formula & space group & system & functional & result \\
\hline
VAg$_2$LiO$_4$ & I$\bar{4}$ & - & r²SCAN & density ρ 5.34 g/cm³; decomposition energy (negative if stable) 10 meV per atom; cohesive energy 4.60 eV/atom \\
GeNF & Pca21 & - & r2SCAN+rVV10 & density ρ 4.68 g/cm³; decomposition energy (negative if stable) -14 meV per atom; cohesive energy 4.49 eV/atom \\
In$_2$RhRu & Fm$\bar{3}$m & spin-unpolarized & r²SCAN & density ρ 10.99 g/cm³; cohesive energy 4.42 eV/atom; DOS at the Fermi level 0.31 per eV per atom \\
Sc5Ga13 & Cmmm & - & r²SCAN & density ρ 6.09 g/cm³; decomposition energy (negative if stable) 13 meV per atom; cohesive energy 3.71 eV/atom; DOS at the Fermi level 0.34 per eV per atom \\
AlMnSb$_2$O$_6$ & P$\bar{1}$ & - & r2SCAN+rVV10 & density ρ 4.87 g/cm³; decomposition energy (negative if stable) 34 meV per atom; cohesive energy 5.06 eV/atom \\
IrNiMg$_2$O$_6$ & P$\bar{1}$ & - & r2SCAN+U & density ρ 6.11 g/cm³; decomposition energy (negative if stable) 64 meV per atom \\
NiAs-type CrTe & - & - & GGA-PBE & density ρ 6.42 g/cm³; decomposition energy (negative if stable) 153 meV per atom; cohesive energy 3.28 eV/atom; DOS at the Fermi level 0.46 per eV per atom \\
GdPd8Bi & P4/m & - & r²SCAN & density ρ 11.97 g/cm³; decomposition energy (negative if stable) 34 meV per atom; cohesive energy 4.33 eV/atom; DOS at the Fermi level 0.44 per eV per atom \\